Computed values

chalcopyrite AgInSe2 in I-42d, Ag on In's site, in the growth that favours it most; r2SCAN+rVV10 with HSE06 band edges (remark: further charges may be stable); formation energy (charge -1, Fermi level at VBM) 1.55 eV; formation energy (charge -2, Fermi level at VBM) 2.49 eV
FeSc2S4 in Fd-3m, (111) surface, ending in half a plane of Sc over Fe; r2SCAN meta-GGA; atom-projected moment m of the Fe atoms closest to the surface 3.41 μ_B
Zn4TeSe3 in P-43m, Li on Zn's site, in the growth that favours it most; r2SCAN+rVV10 with HSE06 band edges (remark: further charges may be stable); formation energy (charge 0, Fermi level at VBM) 1.03 eV; formation energy (charge -1, Fermi level at VBM) 1.25 eV
Pd2YSi2 in I4/mmm, (001)-oriented surface, terminated by a half layer of Y, with Si beneath; r2SCAN meta-GGA; mean in-plane tensile surface stress 0.8 N/m
Rh3Te2 in Cmcm, (110)-oriented surface, terminated by a half layer of Te, with Te beneath; r2SCAN meta-GGA; mean in-plane tensile surface stress 1.3 N/m
Al2Mg9Sr in I41/amd, (100)-oriented surface, terminated by a half layer of SrMgAl, with 2 Mg beneath; r2SCAN meta-GGA; mean in-plane tensile surface stress 0.5 N/m
InSbP4O14 in Pna21, (001)-oriented surface, terminated by 2 O, with O beneath, from the bulk band edges; r2SCAN meta-GGA; ionization potential 10.13 eV
ordered Hf0.5Zr0.5O2 in Pc, Y-La pair (YHf–LaZr), alloy in an ordered configuration; HSE06 hybrid DFT (remark: shallow levels aren't counted); lowest stable q -2 e
Al2K3As3 in P21/m, Ge-for-As substitution (GeAs), 2e site (0.31, 0.25, 0.47); r2SCAN+rVV10 with HSE06 band edges; E(0/-1) - E_VBM 0.60 eV; E_CBM - E(0/-1) 1.48 eV
BaCl2·H2O in Pnma, K-for-Ba substitution (KBa); r2SCAN with HSE06 band edges (remark: further charges may be stable); zero-phonon transition energy for electron capture by the q = 0 defect 5.03 eV; relaxation energy for electron capture in charge state 0 1.94 eV; avg. phonon energy (e⁻ capture at q = 0) 31 meV; lower bound to the Huang-Rhys S factor for electron capture at a centre in charge state 0 62.2; classical nonradiative multiphonon (NMP) barrier for electron capture in charge state 0 1.22 eV; E_em (radiative e⁻ capture, initial charge 0) 3.08 eV
BiMgSr2Sb in Cmc21; r2SCAN+rVV10 with HSE06 band edges; p-type limit of E_F − E_V 0.07 eV; E_C − E_F at the n-type dopability limit -0.28 eV
Pr3InO in Pm-3m, (110) surface, ending in 2 Pr over PrInO; r2SCAN meta-GGA; WF 2.70 eV
Li4CaB10O20H4 in Pnc2, missing H atom (VH), Wyckoff position 4c at (0.32, 0.12, 0.36); DD-RSH-CAM (remark: further charges may be stable); E_CBM - E(0/-1) 5.21 eV
TiSc2CaO6 in R3, N-for-O substitution (NO), on the 9b lattice site at 0.02, 0.33, 0.12; r2SCAN with HSE06 band edges; E(+3/+2) - E_VBM 1.70 eV; E_CBM - E(+3/+2) 3.51 eV; E(0/-1) - E_VBM 1.96 eV; E_CBM - E(0/-1) 3.25 eV
BaNb2O6 in Pbam, C on O's site, site 4h at 0.2 0.54 0.5; HSE06 hybrid DFT (remark: further charges may be stable); E(+4/+2) - E_VBM 2.62 eV; E_CBM - E(+4/+2) 1.46 eV; E(+2/-2) - E_VBM 2.98 eV; E_CBM - E(+2/-2) 1.10 eV
In2SrP2 in P63/mmc, missing P atom (VP); r2SCAN+rVV10 with HSE06 band edges; FWHM at 300 K of the luminescence from electron capture by a centre of charge 0 0.29 eV